Calculated properties

CoPdN in P4/mmm
functional: DFT-r2SCAN
maximum local moment m_max: 1.27 Bohr magnetons
magnetisation μ0M: 0.00 T
Fermi-level spin polarization magnitude: 0.00 %
E(lowest non-FM order) − E(FM): -36 meV per magnetic atom

NaHg11Zn5RuO18 in P1
functional: DFT-r2SCAN
average volume per atom: 15.8 A^3/atom

Nb3Ni2Si in Fd-3m
functional: DFT-PBEsol
average volume per atom: 14.2 A^3/atom

LiMgAlNb6O11 (001) in P21/m
functional: DFT-r2SCAN
surface energy γ: 1.52 J/m²

chalcopyrite MgSiAs2 in I-42d, P_{Si}
functional: the study of a defect in HSE06 (with r2SCAN's lattice and size correction)
HSE06 phosphorus donor ionization energy: 0.24 eV
HSE06 defect acceptor level above the VBM: 1.57 eV
HSE06 energy separation between the deepest defect level and the nearest band edge: 0.24 eV

MgGa2N2 in P63/mmc
functional: DFT-HSE06
calculated minimum direct band gap: 2.81 eV

HfPd3 (0001) in P63/mmc
functional: DFT-r2SCAN
surface energy γ: 1.63 J/m²

NaLiMgZn2Sn2S8 in P-4
functional: DFT-HSE06
calculated minimum direct band gap: 2.74 eV
calculated band gap with SOC: 2.72 eV